formula & space group & functional & remark & net spin moment [μB per atom] \\
\hline
rhombohedral Ca3MgPt8 & R-3m & r²SCAN & - & 0.0 \\
orthorhombic Mg7Mo16O32Pt & Fmm2 & r2SCAN+U & - & 0.0 \\
YTi2Ga4 & I4/mmm & r²SCAN & - & 0.0 \\
monoclinic O32SiTi7Zn16 & C2 & r2SCANh & - & 0.0 \\
rhombohedral In31O48Sc & R3 & r2SCANh & - & 0.0 \\
rhombohedral Cu2Fe2Ga & R-3m & r²SCAN & - & 1.1 \\
ZrAsTe & P4/nmm & r2SCAN+rVV10 & - & 0.0 \\
tetragonal Ga2MgSc & P4/mmm & r²SCAN & - & 0.0 \\
K2BaSnTe4 & I-42m & r2SCAN+rVV10 & - & 0.0 \\
trigonal Ba12La7Nb8O60Ti8Tm & P3m1 & r²SCAN & 4f moments left out & 0.0 \\
rhombohedral CdLi2P2Zn & R3m & r²SCAN & - & 0.0 \\
FeB-type CuEu & - & r2SCAN+rVV10 & - & 3.7 \\
rhombohedral AlIn24S48Sc7 & R3 & r2SCANh & - & 0.0 \\
trigonal As7Dy2Rh12 & P-3 & r²SCAN & 4f moments left out & 0.0 \\
CdAlSbTe & Pmm2 & HSE06+D3 & - & 0.0 \\
Zr2N & P42/mnm & r2SCAN+rVV10 & - & 0.0 \\